Calculations on ordered Mg0.5Zn0.5S in I4_1/amd with HSE06 (remark: doubtful: it includes the strain energy of another functional's geometry) yield an enthalpy of formation of -1.09 eV per atom.